Calculated properties

With r2SCAN+D3(BJ), we obtain for a 2D form of Mo2SSe2Te [C2/m] (1 layer) (remark: doubtful) an E_vac − E_CBM of 3.57 eV.
Calculations on a Sr4SbBr5(010) slab [C2/m] (4.6 Å film) with r2SCAN meta-GGA yield an E_vac − E_CBM of 2.28 eV.
Calculations on a HfGeN2O(010) slab [Cc] (6.2 Å film) with HSE03 (remark: doubtful: the cells may differ in a second way, such as a distortion that only some of them made, so their differences needn't come from the stated change) yield an E_vac − E_CBM of 3.25 eV.
Calculations on a (111) film of Cs2MnBr6 (about 12 Å thick (on the ordered crystal's own axes), with K for the outermost Cs) with r2SCAN meta-GGA yield an E_vac − E_CBM of 5.77 eV.
With DFT (PBEsol), we obtain for a Sr2FeTaO6(010) slab [P21/c] (5.6 Å film) (remark: not the ground state) an E_vac − E_CBM of 3.01 eV.
Calculations on a KAg3Te2(110) slab [C2/m] (13.0 Å film) with r2SCAN meta-GGA yield an E_vac − E_CBM of 3.22 eV.
With HSEsol, we obtain for a ZrGe2O6(10-10) slab [P-31m] (12.7 Å film) an E_vac − E_CBM of 3.74 eV.
Calculations on a Be2Zn3SSe4(010) slab [Cm] (5.7 Å film) with HSE06 hybrid DFT yield an E_vac − E_CBM of 3.46 eV.
With HISS, we obtain for a Ta3AsP2(11-20) slab [P-6m2] (6.6 Å film) an E_vac − E_CBM of 4.30 eV.
Calculations on a PdTl2Br2Cl4(100) slab [I4/mmm] (10.4 Å film) with DFT-LDA yield an E_vac − E_CBM of 6.19 eV.
Calculations on a Pb3SeTe2(010) slab [Pmmn] (9.5 Å film) with rSCAN yield an E_vac − E_CBM of 3.71 eV.
With PBEsol+D3, we obtain for the (11-20) surface of Cd5SSe3Te [R3m] (4.3 Å film) an E_vac − E_CBM of 3.48 eV.